- Mg$_2$YAg, (110)-oriented film, about 7 Å thick, with Cd for the outermost Mg: r2SCAN E$_{vac}$ − E$_F$ 3.69 eV
- FeNi$_2$ (space group P$\bar{6}$2m, hexagonal), (10$\bar{1}$0) slab, 11.7 Å film: HSE06 (remark: doubtful: the cells may be in different spin or electronic states, so their differences needn't come from the stated change) E$_{vac}$ − E$_F$ 4.43 eV
- ZrTiSi (space group P4/nmm, tetragonal), (100) slab, 5.6 Å film: r2SCAN E$_{vac}$ − E$_F$ 3.78 eV
- Y$_4$AgZn (space group P4/mmm, tetragonal), (101) slab, 10.2 Å film: HISS E$_{vac}$ − E$_F$ 2.97 eV